Simulation summary

Crystal & Case & Theory & Remark & Shift in the average binding-energy separation (O 1s minus In 3d) with respect to crystalline In$_{2}$O$_{3}$ [eV] & Δ(ΔBE) vs. crystalline β-Ga$_{2}$O$_{3}$ (mean O 1s BE minus mean Ga 2p BE) [eV] & Shift in the average binding-energy separation (O 1s minus Zn 2p) with respect to crystalline ZnO [eV] \\
\hline
amorphous In-Ga-Zn-O (In:Ga:Zn = 2:1:2) & defect-free, quenched sample 3 & LAK ΔSCF on r2SCAN geometries & such values missed their lab check; a learned potential made the glass & 0.05 & -0.26 & -0.33 \\